crystal & space group & system & method & remark & resonant frequency of phonon–defect scattering [THz] \\
\hline
3C-SiC & F-43m & Ca on Si's site, charge -1, 1 unpaired electron & HSE06 (partly with r²SCAN force constants) + T-matrix & not checked against measurements; the defect's scattering is probably a little low; a weak resonance can come from the cell's size; leaves out scattering by the defect's spin or reorientation; from a small supercell, whose images affect the defect strongly & 4.7 \\